With DFT-HSE06, we obtain for the point defect Sc$_{Hf}$ in baddeleyite-type HfO$_{2}$ (charge +1, spin 1, about C1 symmetry, nucleus: Sc with 7 O at 2.11 to 2.21 Å, part of the defect, 2.16 Å from the atom with the most spin) (remark: transition-metal guests' couplings missed their lab check; a lower, rearranged state exists) an isotropic ⁴⁵Sc hyperfine coupling constant A$_{iso}$ of -12.0 MHz and a (A$_{∥}$ − a$_{iso}$)/2 for the ⁴⁵Sc nucleus of 0.50 MHz.